Compound & Space group & System & Theory & Remark & Surface energy [J/m²] \\
\hline
Na2CrF4(010) surface & P21/c, no. 14 & 14.0 Å thick & MACE-MPA-0 (machine-learned potential) & - & 0.40 \\
In3AlAs2Sb2 & P3m1 & (11-20) surface, 4.4 Å film & r2SCAN & - & 0.35 \\
NaGaO2 & Pna21 & (010) surface, 3.6 Å film & BEEF-vdW & doubtful: it includes the strain energy of another functional's geometry & 1.06 \\
V4InGaC2(11-20) surface & P-6m2, no. 187 & 7.4 Å thick & HSEsol & doubtful: it includes the strain energy of another functional's geometry & 2.74 \\